DFT results

| Compound | Symmetry | System | Theory | Remark | Result | lab value |
|---|---|---|---|---|---|---|
| Sn2GeSeTe2 | P3m1 | - | GGA-PBEsol | doubtful | mh* (harmonic average over directions) 0.177 m_e | - |
| ScHO2 | Cmc21, #36 | two-dimensional crystal, layer count 1 | r²SCAN+D3(BJ) | - | mh* (harmonic average over directions) 0.761 m_e | - |
| HfZrO2STe | P21, #4 | - | LDA | - | mh* (harmonic average over directions) 0.560 m_e; enthalpy of mixing ΔH_mix from the P21 end members Zr2O2STe and Hf2O2STe -0.104 meV per atom | - |
| Rb2Al2As2O7 | Imm2, #44 | - | LDA | doubtful | mh* (harmonic average over directions) 2.297 m_e | - |
| TlF-I | - | two-dimensional crystal, thickness of 2 layers | GLLB-SC | - | mh* (harmonic average over directions) 1.128 m_e | - |
| WMo2S2Se4 | Cm | sheet, 2 layers | PBE+D3(BJ) | - | mh* (harmonic average over directions) 1.160 m_e | - |
| Cd6SeS5 | P31m, #157 | - | LDA | - | mh* (harmonic average over directions) 0.257 m_e | - |
| YNbO4 | P2/c, #13 | - | GGA-PBEsol | - | mh* (harmonic average over directions) 1.701 m_e; polycrystalline shear modulus in the Voigt-Reuss-Hill approximation 69.88 GPa; E_VRH 183.1 GPa; polycrystalline Poisson's ratio ν (Hill average) 0.310; longitudinal sound velocity vl (polycrystalline) 6.698 km/s | - |
| Hf3S4Se2 | Cm, #8 | two-dimensional crystal, layer count 1 | vdW-DF-cx | - | mh* (harmonic average over directions) 0.211 m_e | - |
| ordered ZnTe0.5Se0.5 | Cm, #8 | - | PBE+U | - | mh* (harmonic average over directions) 0.253 m_e | - |
| MoSeTe | P63mc, #186 | two-dimensional crystal, thickness of 2 layers | r²SCAN+rVV10 | doubtful | mh* (harmonic average over directions) 1.964 m_e | - |
| LiNbO3-type MgSiO3 | - | - | GGA-PBEsol | - | mh* (harmonic average over directions) 1.764 m_e; polycrystalline shear modulus in the Voigt-Reuss-Hill approximation 149.3 GPa; E_VRH 369.2 GPa; stiffness matrix element C11 475.4 GPa; stiffness matrix element C12 158.9 GPa; stiffness matrix element C13 117.1 GPa | MgSiO3 (perovskite, Pnma): shear modulus 184.2 GPa (298 K, Voigt-Reuss-Hill average); MgSiO3 (phase not stated): Young's modulus 90 GPa (ceramic) |
| ordered In0.5Ga0.5AlO3 | Cm, #8 | - | GGA-PBEsol | - | mh* (harmonic average over directions) 2.622 m_e | - |
| ordered Mo0.25W0.75O2 | P-6m2, #187 | - | PBE+D3(BJ) | - | mh* (harmonic average over directions) 0.494 m_e | - |
| ordered Al0.5Ga0.5Te0.5Se0.5 | P3m1, #156 | - | LDA | - | mh* (harmonic average over directions) 0.195 m_e; enthalpy of mixing ΔH_mix from the P-6m2 end members Ga2TeSe and Al2TeSe -6.925 meV per atom | - |
| ordered In0.5Ga0.5P0.75As0.25 | Amm2, #38 | - | r²SCAN | - | mh* (harmonic average over directions) 0.173 m_e | - |
| MgCd4ZnSe3S3 | Pm, #6 | - | LDA | - | mh* (harmonic average over directions) 0.265 m_e; enthalpy of mixing ΔH_mix from the Pm end members MgCd4ZnSe6 and MgCd4ZnS6 7.453 meV per atom | - |
| InAlSe3 | R3c, #161 | - | GGA-PBEsol | doubtful: the gap is so narrow that the bands may be inverted | mh* (harmonic average over directions) 0.497 m_e | - |
| ordered In0.5GaAl0.5O3 | Cm, #8 | - | GGA-PBE | - | mh* (harmonic average over directions) 3.024 m_e | - |
| Sb2Se2Te | R-3m, #166 | two-dimensional crystal, layer count 1 | WC | - | mh* (harmonic average over directions) 0.690 m_e | - |
| ScInO3 | Pna21 | - | r²SCAN | doubtful | mh* (harmonic average over directions) 2.271 m_e | - |
| Cs2PtClF5 | I4mm, #107 | - | GGA-PBEsol | - | mh* (harmonic average over directions) 3.515 m_e; polycrystalline shear modulus in the Voigt-Reuss-Hill approximation 7.09 GPa; E_VRH 18.15 GPa; highest Γ-point phonon frequency of the simulation cell 560.6 1/cm; polycrystalline Poisson's ratio ν (Hill average) 0.280; longitudinal sound velocity vl (polycrystalline) 2.156 km/s | - |
| corundum-type In2O3 | R-3c | - | r²SCAN+D3(BJ) | doubtful | mh* (harmonic average over directions) 1.701 m_e | - |
| ordered Hf0.5Ti0.5SnO4 | Imm2, #44 | - | r²SCAN | - | mh* (harmonic average over directions) 1.708 m_e; enthalpy of mixing ΔH_mix from the Immm end members HfTi3O8 and HfSn3O8 24.66 meV per atom | - |